DFT results

Q: What does GGA-PBEsol give for the fcc Cu(111) / Ca-terminated CrB-type CaSi(010) junction (listed from the bottom up, matched at 6:2 surface cells, strained by up to 1.9%, close-packed rows parallel) (remark: the same calculation in r2SCAN missed its lab check; an idealized interface; a lower structure may exist)?
A: The Wa for CaSi over Cu is 1.48 J/m^2.

Q: What does r²SCAN give for an O atom (bonded to 2 In, 1 Ga and 1 Zn; 3.25 Å from the defect) at an O vacancy (charge 0; the missing O was bonded to 1 In, 1 Ga and 2 Zn; nearest metals Zn at 1.6 Å, In at 1.9 Å, Zn at 2.3 Å, Ga at 2.5 Å and Zn at 3.2 Å) in amorphous phase of In-Ga-Zn-O with 1:1:2 cation stoichiometry (remark: such values missed their lab check; a learned potential made the glass; it may ionize in a larger cell; includes a lasting rearrangement of the glass; the sign means little, as η is near 1)?
A: The NQCC C_Q for ¹⁷O is 2.74 MHz and the quadrupolar asymmetry parameter ηQ is 0.98.

Task: estimate the dielectric-dependent range-separated hybrid r2SCAN result for Hf atom adsorbed on the surface of a freestanding 1T-SnS2 monolayer (remark: such values missed their lab check).
Answer: (+2/+1) double donor level above the valence band 1.90 eV, (+2/+1) double donor level below the conduction band 1.68 eV, position of the +2/+1 defect transition level relative to E_vac -6.12 eV, (−1/−2) double acceptor level above the valence band 2.91 eV, (−1/−2) double acceptor level below the conduction band 0.67 eV and position of the -1/-2 defect transition level relative to E_vac -5.11 eV

Q: What does LAK on r2SCAN geometries give for an O atom (bonded to 1 In, 1 Ga and 1 Zn; to 1 Ga and 3 Zn without the defect; 1.67 Å from the defect) at interstitial H (charge -1; as a hydroxyl; nearest metals Ga at 2.4 Å, Zn at 2.5 Å, Ga at 2.5 Å, Zn at 2.7 Å and Zn at 2.8 Å) in a-InGaZnO4 model prepared by cooling at 3 K/ps (remark: such values missed their lab check; a learned potential made the glass; it may ionize in a larger cell; metals trap two of the electrons, and in HSE06 such forms are almost never as stable as charge +1; includes a lasting rearrangement of the glass)?
A: The NQCC C_Q for ¹⁷O is 3.54 MHz.

Task: estimate the transition-state theory on HSE06-D3(BJ)//r2SCAN+rVV10 result for MoF6 adsorbed on fluorine-functionalized amorphous Al2O3 at a coverage of 7.2 F/nm² (1.11 nm² cell, gas at 10 Pa) (remark: not checked against measurements; a lower, reacted state exists; includes a rearrangement of the surface; one patch of a glass that a learned potential made; the slab has a lower form).
Answer: log10 of the equilibrium fractional coverage by the intact molecule at 250 °C, ignoring reactions 0.0

Q: What does r2SCAN-D4//PBE0-D3(BJ) give for the gas-phase reaction Si(NH2)3(NMe2) → Si(NH2)3 + NMe2 (remark: not checked against measurements)?
A: The bond dissociation enthalpy at 298 K is 377.6 kJ mol⁻¹.

Q: What does harmonic transition-state theory on RPBE//rev-vdW-DF2 give for CHCHCHCHC(ads) → CHCHCCHC(ads) + H(ads) on the Co(0001) surface?
A: The log10 k_fwd (s⁻¹) at 200 °C is 6.7, the log10 k_fwd (s⁻¹) at 300 °C is 7.8, the log10 k_fwd (s⁻¹) at 400 °C is 8.6 and the log₁₀(k_−1/s⁻¹), reverse step, per site with θ = 1 for each reacting adsorbate, T = 300 °C is 8.7.

Q: What does ωB97M-V//r2SCAN+rVV10 with a CCSD(T) cluster correction give for the etch step (*Si)3SiH + HF(g) + H2O(g) → (*Si)2SiHF + *SiH + H2O(g) (HF breaking the Si-Si back bond, with H2O as the proton's relay) on (111) surface of silicon with one H atop every top-layer Si atom (1.15 nm² cell) (remark: r2SCAN+rVV10 missed its lab check on barriers)?
A: The E(TS) − E(adsorbed state) is 2.50 eV, the TS energy relative to separated reactants is 1.93 eV and the ETS − E_products(ads) is 2.32 eV.

Task: estimate the ωB97M-V//ωB97X-D3(BJ) result for the gas-phase ion-pair formation e⁻ + RuCp(CO) → RuCp⁻ + CO⁺ + e⁻ (remark: not checked against measurements; a ground state's spin is unsure).
Answer: thermodynamic threshold energy at 0 K 15.88 eV

Task: estimate the r²SCAN result for an O atom (bonded to 2 Ga and 1 Zn; 2.75 Å from the defect) (the lower in coupling of 2 such) at an O vacancy (charge +2; the missing O was bonded to 1 Ga and 2 Zn; nearest metals Zn at 2.1 Å, Ga at 2.5 Å, Zn at 2.5 Å, Ga at 2.6 Å and Ga at 3.7 Å) in amorphous Ga-Zn mixed oxide with a molar Ga-to-Zn ratio of 1:2 (remark: such values missed their lab check; a learned potential made the glass).
Answer: NQCC C_Q for ¹⁷O 4.33 MHz and quadrupolar asymmetry parameter ηQ 0.49

Q: What does r2SCAN molecular dynamics give for one impact of a neutral 5 eV F atom on uncovered Mo(110) substrate (incident along the normal, aimed at a point 0.1 Å from the highest Mo atom, on a line that passes 0.10 Å from Mo at the top and 1.47 Å from Mo 2.1 Å below the top, slab at 0 K) (remark: one trajectory, not a mean)?
A: The maximum depth reached by the incident F (zero at the highest slab atom, positive into the slab) is -1.37 Å and the minimum over time of the distance from the projectile to the nearest Mo atom is 1.37 Å.

Q: What does HSE give for the B_Si–As_Si center in α-quartz silica (charge +1, spin 1/2, about C1 symmetry, nucleus: Si with 4 O at 1.59 to 1.70 Å, 1.7 Å from the atom with the most spin) (remark: HSE06, which gave the structure, may spread the hole too far; the isotropic part lacks core polarization)?
A: The smallest-magnitude principal value of the ²⁹Si hyperfine tensor is 17.3 MHz, the intermediate-magnitude principal value of the ²⁹Si hyperfine tensor is 19.3 MHz and the largest-magnitude principal component of A(²⁹Si) is 19.4 MHz.